When a neutral vacancy on the S sublattice in ordered MgS0.5Se0.5 [I-4m2, #119] (32-atom supercell, referenced to the pure elements) is calculated with DFT (LDA) (remark: doubtful: it includes the strain energy of another functional's geometry), the formation energy E_f is 4.41 eV. When a neutral As-on-W antisite (6-fold site) in W2As3 [C2/m] (30-atom cell, As-rich) is calculated with MACE-MPA-0 (machine-learned potential), the formation energy E_f is 1.89 eV. When a slab model of the (11-20) surface of ordered Ga0.5Al0.5N (with a thickness of about 8 Å) is calculated with DFT (r2SCAN), the electron affinity χ is 3.33 eV. When a neutral Si-on-Mg antisite in Mg4SnSiO8 [F-43m] (28-atom cell, from the pure elements) is calculated with DFT (r2SCAN) (remark: doubtful), the formation energy E_f is 4.77 eV. We ran vdW-DF on an atomically thin sheet of GaS [R-3m, #166] (2 monolayers) and found that its electron affinity χ is 3.48 eV. We ran MACE-MPA-0 (machine-learned potential) on RbKCd2Cl6 [P4/mmm, #123] and found that its RbCdCl3–KCdCl3 mixing energy (Pm-3m endmembers as reference) is -0.242 meV/atom. When GaAlPSb [P222_1, #17] is calculated with DFT-PBEsol, the G_H is 37.23 GPa, the aggregate Young's modulus Y (VRH) is 93.95 GPa, the Poisson's ratio (Voigt–Reuss–Hill average) is 0.262, the hardness (Vickers, empirical estimate) is 5.621 GPa, the longitudinal sound velocity v_l (polycrystalline) is 5.201 km/s and the polycrystalline shear wave velocity is 2.954 km/s. When Ti2NbN3 [I4/mmm, #139] is calculated with PET-OMat-S (machine-learned potential), the elastic constant C44 is 99.04 GPa, the Poisson's ratio (Voigt–Reuss–Hill average) is 0.289, the longitudinal sound velocity v_l (polycrystalline) is 8.477 km/s, the polycrystalline shear wave velocity is 4.619 km/s and the θ_D from elastic constants is 708.4 K. When the (11-20) surface of ZnSiN2 [P3m1] (6.1 Å film) is calculated with PW91 (remark: doubtful: it includes the strain energy of another functional's geometry), the surface energy γ is 1.13 J/m2. We ran PBE0@PBE on the (10-10) surface of wurtzite GaN [P63mc] (11.2 Å film) and found that its calculated band gap is 3.30 eV. In experiments on bulk GaN (2H, P63mc), the band gap is 3.44 eV (direct). We ran DFT-PBEsol on Ni substituting for Cu in Li2CuSn [F-43m] (12.5% Ni) and found that its electronic density of states near the Fermi level (within about 0.4 eV) is 0.282 states/eV per atom. We ran DFT (LDA) on CdPb3O4 [P4mm] and found that its orientationally averaged effective hole mass (harmonic average) is 0.852 mₑ. When Sb substituting for Sn in SnGeO4 [Pmn21] (1 in 4) is calculated with DFT-PBEsol, the unit-cell parameter a is 3.085 Å, the unit cell dimension b is 9.283 Å, the cell parameter along the c axis is 4.603 Å, the average nearest-neighbor distance at the 6-coordinate dopant site is 2.037 Å and the volumetric strain based on volume per atom is 1.799 %. When Hg2ZnTe3 [Imm2, #44] is calculated with Stillinger-Weber (force field), the atomic volume is 31.8 Å3/atom. When the (001) Ti3Sn2Sb2 surface [C2/m, #12] (10.7 Å thick film) is calculated with DFT-PBE, the surface energy γ is 0.56 J/m2. We ran DFT (r2SCAN) on the (11-20) ordered NiAs0.5Sb0.5 surface [P-6m2, #187] (3.8 Å thick film) and found that its electronic density of states near the Fermi level (within about 0.2 eV) is 0.517 states/eV per atom.